1. bare C54-TiSi2(001), reaction Hf(NMe2)4 → C8H23HfN4* + H* (by C-H scission; Hf(NMe2)4 = tetrakis(dimethylamido)hafnium) at a full inhibitor layer of butanal (bound by butanal → C4H7O* + H*; 3.8 per nm²), 1.57 nm² cell, gas at 10 Pa: transition-state theory on optB88-vdW//r2SCAN+rVV10 (remark: not checked against measurements; an unconfirmed saddle; the inhibitors move aside, over an unknown barrier; the slab has a lower form; with estimated vibrations) Arrhenius activation energy of the surface reaction starting from the adsorbed state at 250 °C 1.00 eV, lg(k/s⁻¹) for the reaction starting from the adsorbed state, 250 °C -1.5, log10 of the reaction probability at 250 °C -9.2
2. bare Cu(111), reaction [C6H5N]H* + RuO4 → [C6H5N]ORuO2(OH)* at a full inhibitor layer of aniline (bound by aniline → C6H6N* + ½ H2; 5.4 per nm²), 1.48 nm² cell, gas at 10 Pa: transition-state theory on optB88-vdW//r2SCAN+rVV10 (remark: not checked against measurements; with estimated vibrations) Arrhenius activation energy of the surface reaction starting from the adsorbed state at 250 °C 0.61 eV, lg(k/s⁻¹) for the reaction starting from the adsorbed state, 250 °C 5.7, log k_b (base 10, backward reaction, s⁻¹) at 250 °C 0.0, log10 of the reaction probability at 250 °C -4.8
3. pristine (100) surface of TiN, reaction MoCl5 → MoCl4* + Cl* at a full inhibitor layer of ethanol (bound by EtOH → C2H5O* + ½ H2; 6.7 per nm²), 1.78 nm² cell, gas at 10 Pa: transition-state theory on optB88-vdW//r2SCAN+rVV10 (remark: not checked against measurements; an unconfirmed saddle; each molecule is taken to wait as the bound ion; the adsorbed precursor is ionized, so this holds only at about one per cell; with estimated vibrations) Arrhenius activation energy of the surface reaction starting from the adsorbed state at 400 °C 1.08 eV, lg(k/s⁻¹) for the reaction starting from the adsorbed state, 400 °C 2.7, log10 of forward reaction events per site per second at 400 °C, disregarding the reverse reaction -0.1
4. amorphous Al2O3 with 7.2 OH per nm², reaction O-H* + MoCl5 → O-MoCl4* + HCl at a full inhibitor layer of iodoethane (bound by EtI + H* → C2H5* + HI; 4.5 per nm²), 1.11 nm² cell, gas at 10 Pa: transition-state theory on rev-vdW-DF2//r2SCAN+rVV10 (remark: not checked against measurements; from a constrained structure, not a true saddle; one patch of a glass that a learned potential made; the slab has a lower form; with estimated vibrations) Arrhenius activation energy of the surface reaction starting from the adsorbed state at 400 °C 1.58 eV, lg(k/s⁻¹) for the reaction starting from the adsorbed state, 400 °C 1.3, log10 of the reaction probability at 400 °C -10.6